compound & system & functional & remark & result \\
\hline
near-interface V_O–F defect in the Al2SiO5/GaN(0001) stack & 1.1 Å into amorphous Al2SiO5 from interface 2 (N face, (000-1), of GaN) & r²SCAN & one site in one model; not checked against measurements & binding energy with respect to atomic F (positive = exothermic binding), q = +1 → +1 6.86 eV; binding energy with respect to free atomic fluorine for a Fermi level at the GaN conduction-band edge (positive means favourable) 5.78 eV \\
O vacancy with added F near the interface of SiO2 on Si0.75Ge0.25(001) strained to Si & 0.4 angstroms inside the SiO2 (amorphous) from interface 1 & HISS & one site in one model; not checked against measurements & binding energy with respect to atomic F (positive = exothermic binding), q = +1 → +1 7.54 eV; binding energy with respect to free atomic fluorine (positive if favorable) for a Fermi level at the Si0.75Ge0.25 valence band edge 4.94 eV; binding energy relative to an isolated F atom with the Fermi level at midgap of Si0.75Ge0.25 (positive = bound) 4.36 eV \\
O vacancy with added F near the amorphous Al2O3/amorphous SiO2 interface & 0.5 angstroms inside the Al2O3 (amorphous) from interface 2 & HISS & one site in one model; includes a wider rearrangement of the stack; not checked against measurements & binding energy with respect to atomic F (positive = exothermic binding), q = +1 → +1 7.52 eV \\
V_O+F near the SiO2-on-Si(001) interface (model 3) & 1.8 angstroms inside the SiO2 (amorphous) from interface 1 & HSE06 & one site in one model; not checked against measurements & energy required to remove F as a free atom with EF at the top of the Si valence band 5.03 eV; dissociation energy to release a free F atom with the Fermi level at midgap of Si (positive if bound) 4.47 eV \\